Computed values

- InGaZnO$_4$ (amorphous, low density, 5.53 g/cm³), In atom (bonded to 5 O; 3.85 Å from the defect) at an O vacancy holding one H (charge +1; as H on metal; the missing O was bonded to 1 In and 2 Zn; nearest metals Zn at 1.5 Å, Zn at 1.6 Å, In at 2.5 Å, Ga at 2.9 Å and Zn at 3.4 Å): LAK on r2SCAN geometries (remark: such values missed their lab check, which had only other elements; a learned potential made the glass) ¹¹⁵In C_Q -196 MHz